First-principles data

compound	symmetry	functional	result
BaSi2Se5	Pnma	hybrid DFT (HSE06)	calculated minimum vertical gap between the valence and conduction bands 2.18 eV
MgAl$_2$Sb$_2$Se$_4$	P$\bar{3}$m1, no. 164	optB86b-vdW	mean atomic volume 27 Å^3/atom